HfNbC2 [R-3m] by r²SCAN → mass per unit volume 10.38 g/cc, ΔE vs. competing phases -17 meV atom⁻¹, cohesive energy (E$_{coh}$) 7.89 eV per atom, density of states at the Fermi level 0.31 per eV per atom
Mg3 O12 Pd5 [Immm] by r²SCAN → magnetic moment 0.00 μB per atom